compound & case & method & remark & result \\
\hline
P6$_{3}$/mmc CuScO$_{2}$(10$\bar{1}$0)/P$\bar{3}$m1 SnSe$_{2}$(0001) & - & r2SCAN+rVV10 & - & work of separation 0.42 J/m2; shortest interfacial contact distance 3.05 Å; dipole-induced potential shift at the interface -0.55 eV \\
P4/mmm NbRu(101)/Fm$\bar{3}$m NaH(100) interface & - & r2SCAN+rVV10 with HSE06 band edges & this method failed a lab check: a barrier's change between two metals on one substrate & Schottky barrier height for electrons 1.42 eV; Schottky barrier height for holes 3.48 eV \\
P6$_{3}$/mmc Ti$_{3}$Al(10$\bar{1}$0)/R3c LiTaO$_{3}$(11$\bar{2}$0) interface & - & r2SCAN+rVV10 with HSE06 band edges & this method failed a lab check: a barrier's change between two metals on one substrate & Schottky barrier height for electrons 0.69 eV; Schottky barrier height for holes 4.55 eV \\
Pm$\bar{3}$m ScPd$_{3}$(111)/R$\bar{3}$m PdCoO$_{2}$(0001) & - & r2SCAN+rVV10 & - & work of separation 4.45 J/m2; shortest interfacial contact distance 2.73 Å; contact potential difference Φ(ScPd$_{3}$) − Φ(PdCoO$_{2}$) -0.01 eV \\
ZrGe2 on GaN(000-1) & - & r2SCAN & - & interfacial energy 1.00 J/m2 \\
vertical PtSTe/ZrSSe heterostructure of monolayers & - & r2SCAN+rVV10 with HSE06 band edges & unreliable, as it has next to no gap; this method failed a lab check: barrier for holes & valence band offset (ZrSSe relative to PtSTe) -1.114 eV \\
P6$_{3}$/mmc Ti$_{2}$AlC(0001)/C2/m TaAs$_{2}$(20$\bar{1}$) & - & r2SCAN+rVV10 & - & work of separation 4.52 J/m2; shortest interfacial contact distance 2.47 Å; contact potential difference Φ(Ti$_{2}$AlC) − Φ(TaAs$_{2}$) -0.39 eV \\
crystalline Mo on amorphous ZrO2 & - & r2SCAN & a learned potential made the glass & workfunction of the detached gate metal 4.639 eV; unrelaxed interfacial separation energy per unit area 2.387 J/m2 \\
R$\bar{3}$ MgTiO$_{3}$(10$\bar{1}$4) deposited on F$\bar{4}$3m CdS(110) & - & r2SCAN+rVV10 with HSE06 band edges & - & valence band offset (MgTiO$_{3}$ relative to CdS) -1.98 eV; conduction band offset (MgTiO$_{3}$ relative to CdS) 1.18 eV \\
Fd$\bar{3}$m Si(100) deposited on I$\bar{4}$2d MgGeP$_{2}$(001), coincidence cell 3 & - & HSE06 & this method missed its lab check & valence band offset (Si relative to MgGeP$_{2}$) 0.06 eV; conduction band offset (Si relative to MgGeP$_{2}$) -0.89 eV \\
I4/mmm VNi$_{3}$(001)/Pbca ZnSb(100) & - & r2SCAN+rVV10 & this method failed a lab check: work of separation & work of separation 2.88 J/m2 \\
Ga in place of Si at the interface of CoSi2(111) on Si(111), type B & 1.95×10¹⁴ per cm² & HSE06 & an idealized interface; the same calculation in r2SCAN failed its lab check & n-type SBH modulation by the interfacial dopant, relative to the undoped contact 0.07 eV \\